First-principles data

[r2SCAN shifted to the HSE06 gap] Li5NI2 (Immm): E_onset (direct absorption, α = 1/μm) = 3.70 eV, calculated absorption onset relative to the band gap = 0.21 eV, E_onset (direct absorption, α = 10/μm) = 4.16 eV, optical absorption coefficient for vertical transitions at a wavelength of 589 nm = 0.00 per μm, ideal solar conversion efficiency of a 0.5 micron thick PV cell without phonon-assisted absorption = 0.6 %
[r2SCAN shifted to the HSE06 gap] SrMgF₄ (P2₁/c): E_onset (direct absorption, α = 1/μm) = 9.09 eV, calculated absorption onset relative to the band gap = 0.08 eV, E_onset (direct absorption, α = 10/μm) = 9.76 eV, optical absorption coefficient for vertical transitions at a wavelength of 589 nm = 0.00 per μm, ideal solar conversion efficiency of a 0.5 micron thick PV cell without phonon-assisted absorption = 0.0 %
[r2SCAN+rVV10 shifted to the HSE06 gap] C₁₀H₁₃AgO₂S₂ (P1̄): E_onset (direct absorption, α = 1/μm) = 4.12 eV, calculated absorption onset relative to the band gap = 0.37 eV, E_onset (direct absorption, α = 10/μm) = 4.64 eV, optical absorption coefficient for vertical transitions at a wavelength of 589 nm = 0.00 per μm, ideal solar conversion efficiency of a 0.5 micron thick PV cell without phonon-assisted absorption = 0.1 %
[r2SCAN+U shifted to the HSE06 gap] FePO₄ (P2₁/c): E_onset (direct absorption, α = 1/μm) = 4.44 eV, calculated absorption onset relative to the band gap = 0.01 eV, E_onset (direct absorption, α = 10/μm) = 4.51 eV, optical absorption coefficient for vertical transitions at a wavelength of 589 nm = 0.00 per μm, ideal solar conversion efficiency of a 0.5 micron thick PV cell without phonon-assisted absorption = 0.0 %
[r2SCAN+U+rVV10 shifted to the HSE06 gap] Rb2VCl3F (Immm): E_onset (direct absorption, α = 1/μm) = 5.53 eV, calculated absorption onset relative to the band gap = 1.54 eV, E_onset (direct absorption, α = 10/μm) = 5.85 eV, optical absorption coefficient for vertical transitions at a wavelength of 589 nm = 0.00 per μm, ideal solar conversion efficiency of a 0.5 micron thick PV cell without phonon-assisted absorption = 0.0 %
[r2SCAN+U shifted to the HSE06 gap] Li₂CoSi₂O₆ (Fdd2): E_onset (direct absorption, α = 1/μm) = 5.14 eV, calculated absorption onset relative to the band gap = 0.02 eV, E_onset (direct absorption, α = 10/μm) = 7.03 eV, optical absorption coefficient for vertical transitions at a wavelength of 589 nm = 0.00 per μm, ideal solar conversion efficiency of a 0.5 micron thick PV cell without phonon-assisted absorption = 0.0 %
[r2SCAN shifted to the HSE06 gap] Be₄MnSe₅ (I4̄): E_onset (direct absorption, α = 1/μm) = 3.82 eV, calculated absorption onset relative to the band gap = 0.54 eV, E_onset (direct absorption, α = 10/μm) = 4.90 eV, optical absorption coefficient for vertical transitions at a wavelength of 589 nm = 0.00 per μm, ideal solar conversion efficiency of a 0.5 micron thick PV cell without phonon-assisted absorption = 0.2 %
[r2SCAN+rVV10 shifted to the HSE06 gap] Cs₅SbS₄F₂ (Amm2): E_onset (direct absorption, α = 1/μm) = 3.69 eV, calculated absorption onset relative to the band gap = 0.32 eV, E_onset (direct absorption, α = 10/μm) = 4.08 eV, optical absorption coefficient for vertical transitions at a wavelength of 589 nm = 0.00 per μm, ideal solar conversion efficiency of a 0.5 micron thick PV cell without phonon-assisted absorption = 0.7 %
[r2SCAN+U shifted to the HSE06 gap] Ca₂Co(BO₃)₂ (C2/m): E_onset (direct absorption, α = 1/μm) = 5.11 eV, calculated absorption onset relative to the band gap = 0.33 eV, E_onset (direct absorption, α = 10/μm) = 6.36 eV, optical absorption coefficient for vertical transitions at a wavelength of 589 nm = 0.00 per μm, ideal solar conversion efficiency of a 0.5 micron thick PV cell without phonon-assisted absorption = 0.0 %
[r2SCAN+U shifted to the HSE06 gap] MnSb₂O₆Te (C2/c): E_onset (direct absorption, α = 1/μm) = 3.77 eV, calculated absorption onset relative to the band gap = 0.55 eV, E_onset (direct absorption, α = 10/μm) = 4.57 eV, optical absorption coefficient for vertical transitions at a wavelength of 589 nm = 0.00 per μm, ideal solar conversion efficiency of a 0.5 micron thick PV cell without phonon-assisted absorption = 1.2 %
[r2SCAN+rVV10 shifted to the HSE06 gap] C₁₀H₁₀ClNO₃ (P1̄): E_onset (direct absorption, α = 1/μm) = 3.20 eV, calculated absorption onset relative to the band gap = 0.03 eV, E_onset (direct absorption, α = 10/μm) = 3.40 eV, optical absorption coefficient for vertical transitions at a wavelength of 589 nm = 0.00 per μm, ideal solar conversion efficiency of a 0.5 micron thick PV cell without phonon-assisted absorption = 2.8 %
[r2SCAN+rVV10 shifted to the HSE06 gap] TlCdCl2F (P21/m): E_onset (direct absorption, α = 1/μm) = 4.81 eV, calculated absorption onset relative to the band gap = 0.19 eV, E_onset (direct absorption, α = 10/μm) = 5.34 eV, optical absorption coefficient for vertical transitions at a wavelength of 589 nm = 0.00 per μm, ideal solar conversion efficiency of a 0.5 micron thick PV cell without phonon-assisted absorption = 0.0 %
[r2SCAN+rVV10 shifted to the HSE06 gap] C₆H₈N₂O₂ (P1̄): E_onset (direct absorption, α = 1/μm) = 4.65 eV, calculated absorption onset relative to the band gap = 0.14 eV, E_onset (direct absorption, α = 10/μm) = 4.68 eV, optical absorption coefficient for vertical transitions at a wavelength of 589 nm = 0.00 per μm, ideal solar conversion efficiency of a 0.5 micron thick PV cell without phonon-assisted absorption = 0.0 %
[r2SCAN shifted to the HSE06 gap] LaScGeO₅ (C2/c): E_onset (direct absorption, α = 1/μm) = 5.85 eV, calculated absorption onset relative to the band gap = 0.17 eV, E_onset (direct absorption, α = 10/μm) = 6.50 eV, optical absorption coefficient for vertical transitions at a wavelength of 589 nm = 0.00 per μm, ideal solar conversion efficiency of a 0.5 micron thick PV cell without phonon-assisted absorption = 0.0 %
[r2SCAN shifted to the HSE06 gap] Mg₃Al₁₄O₂₄ (Cm): E_onset (direct absorption, α = 1/μm) = 7.04 eV, calculated absorption onset relative to the band gap = 0.61 eV, E_onset (direct absorption, α = 10/μm) = 7.89 eV, optical absorption coefficient for vertical transitions at a wavelength of 589 nm = 0.00 per μm, ideal solar conversion efficiency of a 0.5 micron thick PV cell without phonon-assisted absorption = 0.0 %
[r2SCAN+U shifted to the HSE06 gap] CsLuNiO₃ (Cmcm): E_onset (direct absorption, α = 1/μm) = 3.64 eV, calculated absorption onset relative to the band gap = 0.15 eV, E_onset (direct absorption, α = 10/μm) = 5.10 eV, optical absorption coefficient for vertical transitions at a wavelength of 589 nm = 0.00 per μm, ideal solar conversion efficiency of a 0.5 micron thick PV cell without phonon-assisted absorption = 0.7 %
[r2SCAN shifted to the HSE06 gap] RhF₃ (Cmc2₁): E_onset (direct absorption, α = 1/μm) = 2.77 eV, calculated absorption onset relative to the band gap = 0.11 eV, E_onset (direct absorption, α = 10/μm) = 3.02 eV, optical absorption coefficient for vertical transitions at a wavelength of 589 nm = 0.00 per μm, ideal solar conversion efficiency of a 0.5 micron thick PV cell without phonon-assisted absorption = 7.2 %
[r2SCAN shifted to the HSE06 gap] Zn2SnS4 (I-42m): E_onset (direct absorption, α = 1/μm) = 2.87 eV, calculated absorption onset relative to the band gap = 0.05 eV, E_onset (direct absorption, α = 10/μm) = 3.47 eV, optical absorption coefficient for vertical transitions at a wavelength of 589 nm = 0.00 per μm, ideal solar conversion efficiency of a 0.5 micron thick PV cell without phonon-assisted absorption = 6.1 %
[r2SCAN+rVV10 shifted to the HSE06 gap] C18H18ClFeN (P-1): E_onset (direct absorption, α = 1/μm) = 4.12 eV, calculated absorption onset relative to the band gap = 0.09 eV, E_onset (direct absorption, α = 10/μm) = 4.55 eV, optical absorption coefficient for vertical transitions at a wavelength of 589 nm = 0.00 per μm, ideal solar conversion efficiency of a 0.5 micron thick PV cell without phonon-assisted absorption = 0.0 %
[r2SCAN+U shifted to the HSE06 gap] Mg₁₄CrVO₁₆ (P4/mmm): E_onset (direct absorption, α = 1/μm) = 4.75 eV, calculated absorption onset relative to the band gap = 1.90 eV, E_onset (direct absorption, α = 10/μm) = 6.13 eV, optical absorption coefficient for vertical transitions at a wavelength of 589 nm = 0.00 per μm, ideal solar conversion efficiency of a 0.5 micron thick PV cell without phonon-assisted absorption = 0.2 %
[r2SCAN+rVV10 shifted to the HSE06 gap] C₈H₈BiCl₃N₄ (P1̄): E_onset (direct absorption, α = 1/μm) = 3.94 eV, calculated absorption onset relative to the band gap = 0.26 eV, E_onset (direct absorption, α = 10/μm) = 4.76 eV, optical absorption coefficient for vertical transitions at a wavelength of 589 nm = 0.00 per μm, ideal solar conversion efficiency of a 0.5 micron thick PV cell without phonon-assisted absorption = 0.1 %
[r2SCAN+rVV10 shifted to the HSE06 gap] Ca₃GeCl₈ (R3̄m): E_onset (direct absorption, α = 1/μm) = 4.92 eV, calculated absorption onset relative to the band gap = 0.27 eV, E_onset (direct absorption, α = 10/μm) = 4.98 eV, optical absorption coefficient for vertical transitions at a wavelength of 589 nm = 0.00 per μm, ideal solar conversion efficiency of a 0.5 micron thick PV cell without phonon-assisted absorption = 0.0 %
[r2SCAN+rVV10 shifted to the HSE06 gap] RbLiBrCl (Cmcm): E_onset (direct absorption, α = 1/μm) = 6.08 eV, calculated absorption onset relative to the band gap = 0.10 eV, E_onset (direct absorption, α = 10/μm) = 6.94 eV, optical absorption coefficient for vertical transitions at a wavelength of 589 nm = 0.00 per μm, ideal solar conversion efficiency of a 0.5 micron thick PV cell without phonon-assisted absorption = 0.0 %
[r2SCAN shifted to the HSE06 gap + spin-orbit coupling] Li₄I₃Br (Pmn2₁): E_onset (direct absorption, α = 1/μm) = 5.24 eV, calculated absorption onset relative to the band gap = 0.03 eV, E_onset (direct absorption, α = 10/μm) = 6.15 eV, optical absorption coefficient for vertical transitions at a wavelength of 589 nm = 0.00 per μm, ideal solar conversion efficiency of a 0.5 micron thick PV cell without phonon-assisted absorption = 0.0 %
[r2SCAN shifted to the HSE06 gap] KAgBe₂F₆ (C2/c): E_onset (direct absorption, α = 1/μm) = 5.98 eV, calculated absorption onset relative to the band gap = 0.86 eV, E_onset (direct absorption, α = 10/μm) = 8.36 eV, optical absorption coefficient for vertical transitions at a wavelength of 589 nm = 0.00 per μm, ideal solar conversion efficiency of a 0.5 micron thick PV cell without phonon-assisted absorption = 0.0 %
[r2SCAN+rVV10 shifted to the HSE06 gap] TlSrTbBr₆ (P3̄1c) (remark: 4f levels left out): E_onset (direct absorption, α = 1/μm) = 4.82 eV, calculated absorption onset relative to the band gap = 0.27 eV, E_onset (direct absorption, α = 10/μm) = 5.03 eV, optical absorption coefficient for vertical transitions at a wavelength of 589 nm = 0.00 per μm, ideal solar conversion efficiency of a 0.5 micron thick PV cell without phonon-assisted absorption = 0.0 %
[r2SCAN+U shifted to the HSE06 gap] NaFeF₃ (Cmcm): E_onset (direct absorption, α = 1/μm) = 4.27 eV, calculated absorption onset relative to the band gap = 0.50 eV, E_onset (direct absorption, α = 10/μm) = 7.93 eV, optical absorption coefficient for vertical transitions at a wavelength of 589 nm = 0.00 per μm, ideal solar conversion efficiency of a 0.5 micron thick PV cell without phonon-assisted absorption = 0.0 %
[r2SCAN shifted to the HSE06 gap] K₂AcNpO₆ (P2₁/c): E_onset (direct absorption, α = 1/μm) = 4.11 eV, calculated absorption onset relative to the band gap = 1.07 eV, E_onset (direct absorption, α = 10/μm) = 4.27 eV, optical absorption coefficient for vertical transitions at a wavelength of 589 nm = 0.00 per μm, ideal solar conversion efficiency of a 0.5 micron thick PV cell without phonon-assisted absorption = 0.2 %
[r2SCAN+rVV10 shifted to the HSE06 gap] C9H11FN2O5 (P21): E_onset (direct absorption, α = 1/μm) = 4.62 eV, calculated absorption onset relative to the band gap = 0.00 eV, E_onset (direct absorption, α = 10/μm) = 4.64 eV, optical absorption coefficient for vertical transitions at a wavelength of 589 nm = 0.00 per μm, ideal solar conversion efficiency of a 0.5 micron thick PV cell without phonon-assisted absorption = 0.0 %
[r2SCAN+rVV10 shifted to the HSE06 gap] C18H13BrN2O (P-1): E_onset (direct absorption, α = 1/μm) = 3.74 eV, calculated absorption onset relative to the band gap = 0.12 eV, E_onset (direct absorption, α = 10/μm) = 3.74 eV, optical absorption coefficient for vertical transitions at a wavelength of 589 nm = 0.00 per μm, ideal solar conversion efficiency of a 0.5 micron thick PV cell without phonon-assisted absorption = 0.4 %
[r2SCAN+rVV10 shifted to the HSE06 gap] C10H8I2N2Zn (C2/c): E_onset (direct absorption, α = 1/μm) = 3.44 eV, calculated absorption onset relative to the band gap = 0.06 eV, E_onset (direct absorption, α = 10/μm) = 4.01 eV, optical absorption coefficient for vertical transitions at a wavelength of 589 nm = 0.00 per μm, ideal solar conversion efficiency of a 0.5 micron thick PV cell without phonon-assisted absorption = 1.5 %
[r2SCAN shifted to the HSE06 gap] ZnNi(CN)₄ (P4₂/mcm): E_onset (direct absorption, α = 1/μm) = 5.37 eV, calculated absorption onset relative to the band gap = 0.09 eV, E_onset (direct absorption, α = 10/μm) = 5.43 eV, optical absorption coefficient for vertical transitions at a wavelength of 589 nm = 0.00 per μm, ideal solar conversion efficiency of a 0.5 micron thick PV cell without phonon-assisted absorption = 0.0 %